| Compound | Symmetry | System | Method | Remark | Result |
|---|---|---|---|---|---|
| CrMo2W | F-43m | -1.5% (001) biaxial strain | BEEF-vdW | without LO-TO splitting | top zone-centre optical mode 269 cm⁻¹ |
| Cd2MgS3 | Immm | - | r2SCAN | - | unit-cell edge length a 3.802 Å; cell length b 5.381 Å; c 11.43 Å; D_calc 4.904 g/cm^3; mean NN distance 2.664 Å |
| Mg2Si2PSbAs2 | C2 | +3% (001) biaxial strain | HSE06 | - | computed minimum vertical band gap 1.558 eV |
| AlGa2BN4 | P3m1 | - | vdW-DF3-opt1 | - | directionally averaged hole effective mass (harmonic mean) 0.611 mₑ |